Simulation summary

Q: What does HSE give for interstitial O in amorphous In-Ga-Zn-O with an In:Ga:Zn atomic ratio of 5:1:6 (remark: a learned potential made the glass; not checked against measurements, and a related check on crystals missed)?
A: The standard deviation over sites of the Fermi level at which charge states 0 and -2 have equal formation energy is 0.17 eV and the standard deviation across defect sites of the 0/-2 thermodynamic transition level measured from the valence band edge is 0.16 eV.

Task: estimate the PBEsol on r2SCAN+rVV10 geometries result for a short-circuited TiB2(0001)/HfO2(001)/TiB2(0001) capacitor with a polar Pca2_1 film and B-terminated electrodes (8 cation planes thick, AlB2-type TiB2 strained to fit the film, abrupt single-domain model, polarization counted from cubic fluorite) (remark: the same calculation in HSE06 missed its lab check).
Answer: φBn at the interface where P points from the electrode into the film 2.18 eV, n-type Schottky barrier with polarisation pointing towards the interface 2.65 eV, hole Schottky barrier height with polarization pointing away from the interface 2.30 eV and hole barrier Φh at the interface with positive bound polarization charge 1.84 eV

Q: What does HSE06-D3(BJ)//r2SCAN+rVV10 give for the reaction O-HfCl3* + OH → O-HfCl2(OH)* + Cl (ligand's substitution by a radical; following O-H* + HfCl4 → O-HfCl3* + HCl; the grafted Hf is bonded to one O and one OH of the surface) on α-cristobalite SiO2(101) with 4.9 single silanols per nm² (1.63 nm² cell) (remark: not checked against measurements; a lower path may exist; an electron probably moves on adsorption; the saddle may be that of another motion; the surface has already gained unpaired spins)?
A: The transition-state energy relative to the adsorbed state is 0.56 eV and the effective energy barrier including the desorption step (largest climb from any state to any later state) is 0.82 eV.

Task: estimate the optB88-vdW//rev-vdW-DF2 result for the elementary step CHNC* + * → CH* + CN* on Ni(111) (remark: the same calculation in rev-vdW-DF2 missed its lab check).
Answer: energy barrier for the surface reaction from the adsorbed initial state 0.38 eV

Task: estimate the r2SCAN+rVV10 result for wurtzite GaN with Gd on 33.3% of the cation sites ((0001) film at -1% biaxial strain, one quasi-random Ga32Gd16N48 cell).
Answer: average Born dynamical charge of Ga transverse to the c axis 2.72 e, average Born effective charge of Ga, ∥ c 2.80 e, average Born dynamical charge of Gd transverse to the c axis 3.23 e, average Born effective charge of Gd, ∥ c 3.42 e, average Born dynamical charge of N transverse to the c axis -2.89 e and average Born effective charge of N, ∥ c -3.01 e

Task: estimate the r²SCAN result for a •N=Si2 center near the Si3N4 interface with polar Al0.25Ga0.75N surfaces (3.3 Å into the amorphous Si3N4 from interface 2, the N face, (000-1), of Al0.25Ga0.75N against Si3N4, total charge 0, reaction: N• + H2 → N-H + H) (remark: one path at one site in one model; the released atom ends up bonded, not free; more than one step, with one saddle converged; not checked against measurements).
Answer: ΔETS vs. DB⁰ + H2(g) 0.97 eV

Q: What does r2SCAN-D4//ωB97X-D3(BJ) give for the gas-phase dissociative electron attachment e⁻ + Nb(NtBu)Cl → NbCl + NtBu⁻ (remark: not checked against measurements)?
A: The thermochemical threshold at 0 K is 5.02 eV.

Task: estimate the r²SCAN result for tungsten substituting for ruthenium (W_{Ru}) in intermetallic RuAl (Pm-3m).
Answer: q_Bader(W) -0.30 e, local magnetic moment on W 0.0 μB, defect relaxation volume 5.1 Å³, nearest W–Ru separation 2.63 Å and nearest W–Al separation 2.65 Å

Task: estimate the ωB97M-V//ωB97X-D3(BJ) result for cleavage of the Mg(CF3)–Cl bond in gas-phase Mg(CF3)Cl (remark: not checked against measurements).
Answer: BDE at 0 K 4.79 eV

Q: What does r²SCAN give for a Zn atom (bonded to 4 O; 3.53 Å from the defect) at an O vacancy (charge +2; the missing O was bonded to 1 In, 1 Ga and 1 Zn; nearest metals Zn at 2.4 Å, In at 2.5 Å, Ga at 2.7 Å, Zn at 3.0 Å and In at 3.2 Å) in amorphous InGaZnO4 of low density (5.53 g/cm³) (remark: such values missed their lab check; a learned potential made the glass)?
A: The ⁶⁷Zn NMR quadrupolar coupling parameter C_Q is 28.7 MHz and the electric-field-gradient (EFG) asymmetry η is 0.59.

Q: What does LAK on r2SCAN geometries give for an O atom (neighbours Ga at 1.87 Å (which has 3 O), Zn at 2.02 Å (4 O), Zn at 2.03 Å (4 O), In at 2.16 Å (5 O); 2.84 Å from the defect) at an O vacancy holding one H (charge 0; as H on metal; the missing O was bonded to 1 Ga and 2 Zn; nearest metals Ga at 1.8 Å, Zn at 1.9 Å, Zn at 2.1 Å, Zn at 3.2 Å and Zn at 3.2 Å) in amorphous InGaZnO_x (In/Ga/Zn molar ratio 1/1/4) (remark: a learned potential made the glass; this form is never the stable one in HSE06)?
A: The s-like net spin within the atom's PAW radius is 0.004 electrons and the p-electron spin moment of the atom within its PAW sphere is 0.042 electrons.

Q: What does HSE give for interstitial W in HfSiO4 (I41/amd) (in the lowest form on its migration path) (remark: the supercell may bias an open shell's anisotropy; not checked against measurements)?
A: The minimum eigenvalue of the elastic dipole tensor P(q = +2), electron chemical potential at the VBM (positive for a defect that expands the host) is 14.0 eV, the middle eigenvalue of the elastic dipole tensor, charge state +2, EF at the valence band maximum (positive for lattice expansion) is 14.1 eV and the highest elastic dipole principal value for the defect with charge +2, Fermi level at the top of the valence band (expansion positive) is 27.3 eV.

Q: What does r2SCAN+rVV10 give for N-bound H⁺ at the 180° (21-30) DW in wz-AlN (an IDB* with a kink every 2½ cells, whose step moves those kinks, charge +1, one defect per 82 Å² of wall) (remark: not checked against measurements)?
A: The DW migration barrier, defect-free, same wall area is 1.025 eV.

Q: What does HSE06 on r2SCAN geometries give for an O atom (bonded to 2 Ga and 1 Zn; 3.35 Å from the defect) at an O vacancy (charge 0; the missing O was bonded to 1 Ga and 2 Zn; nearest metals Ga at 1.5 Å, Zn at 1.6 Å, Zn at 2.0 Å, Ga at 3.1 Å and Zn at 3.6 Å) in non-crystalline Ga-Zn oxide of metal composition Ga:Zn = 1:2 (remark: such values missed their lab check; a learned potential made the glass)?
A: The oxygen-17 quadrupolar coupling C_Q is 5.87 MHz.

Q: What does GGA-PBEsol give for the band of the symmetric Si-Cl stretch of Cl bonded to Si (one mode per cell) at the reacting site after the step SiH2Cl2(g) → SiHCl2* + H* (at two bonded surface atoms (bare Ge and bare Ge)) on otherwise H-covered Si(110) (1.3 nm² cell) (remark: the product may have lower forms)?
A: The ⟨d⟩ of the stretching bonds is 2.062 Å.

Task: estimate the ωB97X-D3(BJ) result for the reactant complex of the gas-phase insertion Co(tmeda)Cl2 + SiCl2 → Co(SiCl3)(tmeda)Cl (quartet; tmeda: tetramethylethylenediamine).
Answer: r_Co–Cl (bond cleaved in the reaction) 2.55 Å, bond order (Mayer) of the Co–Cl bond broken on going from reactants to products 0.32, distance between the Co and Si atoms that become bonded in the reaction 3.08 Å, Mayer bond order of the Co–Si bond formed in the reaction 0.04, distance between the Si and Cl atoms that become bonded in the reaction 2.21 Å and Mayer bond order of the Si–Cl bond formed in the reaction 0.88

Task: estimate the r2SCAN+rVV10 result for H2 adsorbed on clean rhodium (111) surface (0.99 nm² cell) (remark: r2SCAN+rVV10's magnetism here may be an artefact; the adsorbed molecule has a nearly broken bond).
Answer: molecular adsorption energy (negative if bound) -0.64 eV

Task: estimate the HSE06 on r2SCAN geometries result for an In atom (neighbours O at 2.11, 2.15, 2.16, 2.16 and 2.26 Å; nearest metal Zn at 3.06 Å; 4.22 Å from the defect) at interstitial H (charge 0; as H on metal; nearest metals Zn at 1.8 Å, Zn at 1.8 Å, Zn at 2.4 Å, Zn at 3.0 Å and Zn at 3.1 Å) in non-crystalline In-Zn oxide of metal composition In:Zn = 1:3 (remark: a learned potential made the glass; the structure isn't a minimum in HSE06; this method's Ga and In couplings were 30 to 70% too small in two measured radicals; the isotropic part lacks core polarization; this form is never the stable one in HSE06).
Answer: isotropic hyperfine interaction with the indium-115 nucleus -51.2 MHz, ¹¹⁵In A-tensor principal value (smallest by absolute value) -48.1 MHz, ¹¹⁵In hyperfine coupling tensor principal component (intermediate in magnitude) -52.6 MHz and ¹¹⁵In hyperfine interaction along the principal axis of strongest coupling -52.9 MHz

Task: estimate the r2SCAN-D4/SMD//B3LYP-D4 with 12 explicit outer waters result for the displacement of 2 H2O from [Ni(H2O)6]²⁺(aq) by NO2⁻(aq) to form [Ni(NO2)(H2O)4]⁺(aq) (ligand, in any protonation state: nitrite) (remark: the same calculation in ωB97M-V/SMD missed its lab check; the method's mean absolute error on like measurements is 1.9 log units).
Answer: log10 of the complex formation constant at 25 °C 3.5

Task: estimate the r2SCAN+rVV10//PBE0-D3(BJ) result for the gas-phase reaction CH3CH2CH2N(CH3)CH3 → CH3CH2CH2 + N(CH3)2 (remark: not checked against measurements).
Answer: molar reaction enthalpy at 298 K 288.0 kJ/mol

Q: What does transition-state theory on r2SCAN+rVV10 (no better than guessing on published processes) give for the initial uptake of SiH2I2 after the inhibitor aniline (100 Pa; a full layer wherever it stays) on bare TiN(100) versus amorphous Si3N4 with 4.3 NH2 and 4.3 NH per nm² (precursor at 10 Pa) (remark: this method missed its lab check on sticking probabilities; first steps on ideal surfaces, not a film's selectivity; one patch of a glass that a learned potential made; the limits are for a further step that takes 1 s or no time; the slab has a lower form; this approach missed its lab check on selectivity; uptake on TiN(100) is rough)?
A: The lower bound on log₁₀(r_TiN(100)/r_Si3N4) at 250 °C is -20.2, the lower bound on log₁₀(r_TiN(100)/r_Si3N4) at 400 °C is -18.1, the lower bound on log₁₀(r_TiN(100)/r_Si3N4) at 550 °C is -16.8, the upper-bound log10 uptake-rate ratio TiN(100)/Si3N4 at 250 °C is -11.2, the upper-bound log10 uptake-rate ratio TiN(100)/Si3N4 at 400 °C is -8.2 and the upper-bound log10 uptake-rate ratio TiN(100)/Si3N4 at 550 °C is -6.3.

Q: What does PBE0-D3(BJ)/SMD//B3LYP-D4 give for the aqueous cleavage of the Si-Si bond of Si(OH)-Si across the dimer of a nine-atom cage cut from Si(100) and capped with H (a cluster model of silicon) by water (3 further explicit waters, in pure water, direct path with no adduct) (remark: this method missed its lab check; the change with temperature is unreliable; a lower path may exist)?
A: The common logarithm of the transition-state theory (TST) rate per bond per second in pure water at 80 °C is 0.8 and the common logarithm of the transition-state theory (TST) rate per bond per second in pure water at 160 °C is 1.4.

Task: estimate the PBE0-D3(BJ)//ωB97X-D3(BJ) result for the gas-phase dissociative ionization e⁻ + TiCp(NMe2) → TiCp + NMe2⁺ + 2 e⁻ (remark: not checked against measurements; a ground state's spin is unsure; the ion is taken intact, though it has a lower isomer).
Answer: thermochemical threshold at 0 K 12.25 eV

Q: What does PBE0-D3(BJ)/SMD//B3LYP-D4 give for hydrolytic Si–N bond scission by H3O⁺ in aqueous acid for silicon oxynitride modeled as the Si(OSiH3)2(OH)-NHSiH3 cluster (3 further explicit waters, etchant at 1 mol/L, associative path) (remark: this method missed its lab check; ωB97M-V's Si-N barriers are far below those from measured etch rates)?
A: The Δ‡G at 25 °C (greatest increase from the reactants or any preceding local minimum) is 53.6 kJ/mol and the log10 of the per-bond transition state theory rate in s⁻¹ at 25 °C in 1 M etchant is 3.4.

Q: What does HSE06 on r2SCAN geometries give for Ge-doped InAs (F-43m, 6.25% of In sites substituted, 1.1×10²¹ cm⁻³) (periodic array of neutral dopants, at the undoped r2SCAN+rVV10 lattice, no spin-orbit coupling) (remark: not checked against measurements)?
A: The dopant-induced VB edge shift (host-core reference) is -0.060 eV, the fraction of spectral weight preserved at the valence band edge is 98 %, the VBM weight on Ge is 0.8 %, the CBM shift upon doping, with host-core alignment is -0.295 eV, the CBM spectral weight is 91 % and the Ge character at the bottom of the conduction band is 5.9 %.

Task: estimate the r2SCAN+rVV10//rev-vdW-DF2 result for the reaction MoCp(CO)(NO)* → Mo(CO)(NO)* + (Cp)* on Mo(321) (remark: this method puts whole depositions too far uphill).
Answer: reaction energy for separately adsorbed reactants and products -0.64 eV

Q: What does r2SCAN-D4//ωB97X-D3(BJ) give for the gas-phase dissociative ionization e⁻ + PdCl2(PMe3) → PdCl(PMe3) + Cl⁺ + 2 e⁻ (remark: not checked against measurements)?
A: The thermochemical threshold at 0 K is 16.57 eV.

Q: What does HSE06 on r2SCAN+rVV10 geometries give for Al/Ta co-substituted Pca2₁ ZrO2 (Al on 3.12% of cation sites, Ta on 3.12% of cation sites) (stress-free, one quasi-random Zr30AlTaO64 cell, uniform polarization reversal through the tetragonal structure) (remark: not checked against measurements)?
A: The energy barrier to polarisation reversal, ΔEb is 28.7 meV per formula unit.

Q: What does r2SCAN+rVV10 give for the reaction La* + 3 Cl* + 3 H2(g) → La vacancy + LaH3(g) + 3 HCl(g) at a top La atom (originally bonded to 8 Cl) on LaCl3(10-10) (1.96 nm² cell) (remark: this method missed its lab check on which materials etch)?
A: The overall energy of reaction per atom etched is 12.45 eV.

Task: estimate the r2SCAN+rVV10 result for the P21/c monoclinic phase of HfO2 with Cr dopants at 18.8% of cation sites and charge-neutralizing O vacancies at 4.69% of sites (stress-free, one quasi-random Hf26Cr6O61 cell).
Answer: calculated density 9.149 g/cc and effective frequency of the polar lattice vibrations 349 1/cm

Task: estimate the GGA-PBEsol result for intermetallic YGa2 (P6/mmm) (r2SCAN structure) (remark: the lattice has imaginary phonons at 295 K in one or more functionals).
Answer: a-axis ρ₀λ figure of merit in the constant-mean-free-path approximation 13.7 ×10⁻¹⁶ Ω m², c-axis ρ₀λ figure of merit in the constant-mean-free-path approximation 17.4 ×10⁻¹⁶ Ω m² and product of bulk resistivity and electron mean free path ρ0λ (constant λ, conductivity averaged over directions) 14.8 ×10⁻¹⁶ Ω m²

Q: What does r²SCAN give for Sb-for-Si substitution at the CSL interface of tetragonal WSi2(110) and TiN(111) (Ti-terminated) (most stable site, one solute atom per 0.71 nm², matched at 4:9 surface cells, rotated by 0.2°, TiN strained by 1.2% and 0.4%) (remark: an idealized interface, with no sites tried inside the TiN)?
A: The solute-to-nearest-W distance for the Sb solute is 2.68 Å, the solute-to-nearest-Ti distance for the Sb solute is 2.73 Å, the solute-to-nearest-Si distance for the Sb solute is 2.74 Å, the solute-to-nearest-N distance for the Sb solute is 3.47 Å, the Bader charge on the Sb solute atom is -0.44 e and the Voronoi cell volume of the Sb solute is 15.6 Å³.